Calculated properties

| Compound | Symmetry | Case | Method | Remark | Result | expt. |
|---|---|---|---|---|---|---|
| wurtzite CdS | P63mc | +1.5% (11-20) biaxial strain | HSE06 | - | computed direct band gap 2.022 eV | unstrained CdS (hexagonal, P63mc): band gap 2.42 eV |
| Ca2SnTe3 | P-3m1 | - | PBEsol | doubtful | average high-frequency dielectric constant 10.36; long-wavelength refractive index n∞ averaged over polarisation directions 3.219 | - |
| CaGe3S4 | Pm | -1.2% (010) biaxial strain | LDA | - | mean biaxial stress (tension positive) -1.073 GPa | - |
| HfO2 | P42/nmc | -1.2% biaxial strain in the (100) plane | SCAN+rVV10 | - | ΔE vs. the undeformed cell 2.772 meV per atom; mean biaxial stress (tension positive) -4.059 GPa | - |
| ZnCd4SSe4 | Imm2 | +1.5% shear deformation between [100] and [010] | Stillinger-Weber (force field) | - | wavenumber of the lowest-lying optical phonon at the Brillouin zone centre (negative if imaginary) 56.39 cm-1 | - |
| MoWPt8 | P4/m | - | EAM (force field) | - | K0 231 GPa | - |
| Ga2TaAsO8 | Cmmm | -1.2% (010) biaxial strain | PBEsol | - | ΔE vs. the undeformed cell 5.633 meV per atom; mean biaxial stress (tension positive) -7.505 GPa | - |
| LaMo2Ge2C | P4/mmm | - | HSE12s | - | computed bandgap 0.0 eV | - |